formula; space group; case; functional; result
HfSi2; Cmcm; C49 structure with c < a < b, stretched along [100], all other stresses fully relaxed; DFT-r2SCAN; "distance between the Si-Si neighbours that the load stretches most (at 0% tensile strain) 2.580 Å; distance between the Si-Si neighbours that the load stretches most (at 1% tensile strain) 2.590 Å; distance between the Si-Si neighbours that the load stretches most (at 2.5% tensile strain) 2.605 Å; distance between the Si-Si neighbours that the load stretches most (at 5% tensile strain) 2.630 Å; distance between the Si-Si neighbours that the load stretches most (at 7.5% tensile strain) 2.657 Å; distance between the Si-Si neighbours that the load stretches most (at 10% tensile strain) 2.683 Å"
Σ3 (111)[1-10] symmetric tilt grain boundary in fluorite NiSi2; -; normal tension at 0 K, lateral dimensions held fixed, 30-site periodic bicrystal, 3.8 Å narrowest, boundaries 16 Å apart, 450 eV basis cutoff, strain taken against the clean bicrystal's length; DFT-r2SCAN; "distance between the Si-Si neighbours that the load stretches most (at 0% strain) 2.40 Å; radius of the largest void, to the nearest nucleus (at 0% strain) 2.5 Å"